1. NaRb3H4 (Pmmm), +1% uniaxial strain along [010]: DFT (PBE) energy relative to the unstrained cell -0.019 meV/atom, uniaxial stress, positive in tension 0.241 GPa
2. Ta2NbCrN4 (P3m1), +3.6% biaxial strain in the (0001) plane, other dimensions held: PET-MAD-S 1.6 (machine-learned potential) energy relative to the unstrained cell 43.91 meV/atom, mean in-plane stress, positive in tension 14.55 GPa
3. lanthanum yttrium oxide LaYO₃ (P3m1, trigonal), uniaxially strained by +2% along [112̄0]: PET-OMAD-S+D3(BJ) (machine-learned potential) energy relative to the unstrained cell 2.217 meV/atom, uniaxial stress, positive in tension 2.730 GPa
4. Sn₃Ge₃N₈ (P6̄, hexagonal), biaxial ε∥ = +3%, (0001) plane: PET-MAD-S 1.6 (machine-learned potential) energy relative to the unstrained cell 21.48 meV/atom, mean in-plane stress, positive in tension 8.053 GPa